DFT results

Within MS-B86bl, Ge substituting for C in Hf4SiC2 (space group P21/m) (1 in 8) is found to have a density of states within about 0.4 eV of the Fermi energy of 0.407 states/eV per atom. Within DFT (PBEsol), a neutral Zr-on-Rh antisite in Zr2MoRh (space group P4/mmm) (32-atom cell) is found to have a density of states within about 0.4 eV of the Fermi energy of 0.827 states/eV per atom. GaPtSi (space group F-43m, cubic) was studied in r2SCAN meta-GGA (remark: doubtful), where its density of states within about 0.4 eV of the Fermi energy equals 0.372 states/eV per atom. Within r2SCAN meta-GGA, Ni2Pt2CoFe3 (space group Pmmm, orthorhombic) is found to have a density of states within about 0.4 eV of the Fermi energy of 0.574 states/eV per atom, a spin polarization ratio near the Fermi energy of -55.74 % and a maximum site-projected spin moment of 3.208 μ_B. Within r2SCAN meta-GGA, Zn2Cu7Y3 (space group C2/m, monoclinic) is found to have a density of states within about 0.4 eV of the Fermi energy of 0.539 states/eV per atom. Cobalt-site copper (Cu_Co) (next to 12 Co) in Co23B6 (space group Fm-3m, cubic) (1 out of 23) was studied in DFT (PBEsol), where its density of states within about 0.4 eV of the Fermi energy equals 1.004 states/eV per atom, its spin polarization ratio near the Fermi energy equals -52.39 %, its net spin magnetization integrated over the cell equals 26.5 μ_B and its maximum site-projected spin moment equals 1.948 μ_B. Ga substituting for V in D022 VAl3 (space group I4/mmm) (1 in 9) was studied in DFT-LDA, where its density of states within about 0.4 eV of the Fermi energy equals 0.440 states/eV per atom. Within DFT (PBEsol), cobalt-site ruthenium (Ru_Co) (site 2 of 7) in Ni2Co7Fe (space group P3m1, trigonal) (Ru doping level: 14.3%) is found to have a density of states within about 0.4 eV of the Fermi energy of 1.112 states/eV per atom, a spin polarization ratio near the Fermi energy of -34.12 %, a net spin magnetization integrated over the cell of 12.65 μ_B and a maximum site-projected spin moment of 2.378 μ_B. Zn3Cu2PtHf3 (space group P31m, trigonal) was studied in r2SCAN meta-GGA, where its density of states within about 0.4 eV of the Fermi energy equals 0.647 states/eV per atom. Within HSE12s, a neutral B vacancy in YNi5B2 (space group Immm) (32-atom cell) is found to have a density of states within about 0.4 eV of the Fermi energy of 0.391 states/eV per atom. Tellurium-site phosphorus (P_Te) in Ti2Te3 (space group R-3, rhombohedral) (1 out of 18) was studied in DFT-LDA, where its density of states within about 0.4 eV of the Fermi energy equals 0.804 states/eV per atom. Oxygen-site chlorine (Cl_O) (next to 2 In and 1 Ir) in InIrO4 (space group P21/c, monoclinic) (1 out of 16) was studied in DFT (PBEsol), where its density of states within about 0.4 eV of the Fermi energy equals 0.478 states/eV per atom.